First-principles data

Crystal; Symmetry; System; experimental value; Functional; Remark; Result
Fe6Ge5; C2/m; -; -; r2SCAN+rVV10; -; formation energy from the elements 0.02 eV/atom
LaSbS3; Pnma; -; -; r2SCAN+rVV10; -; calculated electronic band gap 1.19 eV
Pd5Al3; I4/mmm; (112) surface; -; r2SCAN meta-GGA; -; vacuum work function 4.58 eV
FeGaGe; I4mm, no. 107; -; -; r2SCAN meta-GGA; -; mean formation energy of a set of vacancies 0.64 eV
SrMn2F6; Pnma; -; -; r2SCAN+U+rVV10; -; "shear modulus μ 27 GPa; elastic modulus 72 GPa"
B12CoO54S11; P1, no. 1; -; -; r2SCAN+rVV10; the magnetic order is undecided; "highest magnetic moment on any atom 0.45 Bohr magnetons; μ_0M 0.01 T; energy of the lowest non-ferromagnetic order relative to the ferromagnetic state 0.0 meV per magnetic atom"
alpha-magnesium sesquicarbide; -; -; -; HSE06 hybrid DFT; -; calculated electronic band gap 2.43 eV
Co4GaGeMn2; R-3m, no. 166; -; -; r2SCAN meta-GGA; -; "highest magnetic moment on any atom 3.05 Bohr magnetons; μ_0M 1.18 T; magnitude of the spin polarisation P at the Fermi energy 56 %; energy of the lowest non-ferromagnetic order relative to the ferromagnetic state 89 meV per magnetic atom"
As7In32P24Pt; Cmm2, no. 35; -; -; r2SCAN+rVV10; -; volume 26.1 Å^3/atom
(001) HfSiV surface; P4/nmm, no. 129; -; -; r2SCAN meta-GGA; -; r2SCAN-calculated oxygen adsorption energy ΔE_O -2.414 eV
(20-1) Cu2Te3Ti surface; C2/m, no. 12; -; -; RPBE; -; "RPBE ΔE_ads(*O) 0.42 eV; E_ads of OH (RPBE) -0.05 eV; RPBE ΔΔE_ads (O − OH) 0.47 eV"
double perovskite Ba2CaO6Te; -; -; density = 6.04 g/cm³ (perovskite-type, X-ray density); HSE06 hybrid DFT; -; "calculated smallest direct band-gap energy E_g,dir 5.35 eV; calculated band-gap energy (incl. SOC) 5.35 eV; density 6.03 g/cm^3; decomposition energy (negative if stable) -76 meV/atom"
magnesium gallate; P21/c, no. 14; -; -; DD-r2SCANH with spin-orbit coupling; -; calculated electronic band gap 6.20 eV
Hf4N6U; Cmcm, no. 63; -; -; r2SCAN meta-GGA; -; "highest magnetic moment on any atom 1.79 Bohr magnetons; μ_0M 0.00 T; magnitude of the spin polarisation P at the Fermi energy 0.00 %; energy of the lowest non-ferromagnetic order relative to the ferromagnetic state -26 meV per magnetic atom"
(11-20) ErPd3Zn2 surface; P-3m1, no. 164; -; -; r2SCAN meta-GGA; -; surface formation energy 1.22 J/m^2
(110) Au2Bi4Rb surface; P42/mnm, no. 136; -; -; r2SCAN+rVV10; -; surface formation energy 0.46 J/m^2
(20-21) Fe3GaGe2 surface; P6/mmm, no. 191; -; -; r2SCAN meta-GGA; -; vacuum work function 4.47 eV
(110) Nb4Sb2VZn surface; I4/mcm, no. 140; -; -; r2SCAN meta-GGA; -; vacuum work function 4.31 eV
(11-23) AlFeO3 surface; R-3, no. 148; -; -; r2SCAN meta-GGA; -; surface formation energy 1.52 J/m^2
AlF3; C2/m; -; AlF3 (R-3c): band gap = 11.0 eV (approximate value); DD-RSH-CAM; -; calculated electronic band gap 15.80 eV
(110) B20 cobalt monosilicide surface; P213, no. 198; non-spin-polarized; -; r2SCAN meta-GGA; -; surface formation energy 2.17 J/m^2
UHfZr2N4; R3m; neutral N vacancy, N-rich; -; r2SCAN meta-GGA; -; ΔE_f 3.62 eV
AgIn2AsSe2; Cc; -; -; r2SCAN meta-GGA; -; formation energy from the elements -0.47 eV/atom
Zn2SiTe4; I-42m; -; -; the study of doping limits (r2SCAN+rVV10, against HSE06's band edges); -; "E_C − E_F at the n-type doping limit 0.66 eV; p-type doping limit above the VBM 0.22 eV"